| Crystal | Symmetry | System | Theory | Remark | ΔE vs. Cmmm order [meV per atom] |
|---|---|---|---|---|---|
| BaCa3S4 | Cmmm | P-1 order | r2SCAN meta-GGA | - | -0.005 |
| Bi2 O8 Ta1 Y1 | Immm | - | HSE06 hybrid DFT | doubtful: it includes the strain energy of another functional's geometry | -19.41 |
| Ca2 Si1 Te4 | Imma | Imma configuration, 46% heteroatomic pairs | r2SCAN meta-GGA | doubtful: it includes the strain energy of another functional's geometry | 170.3 |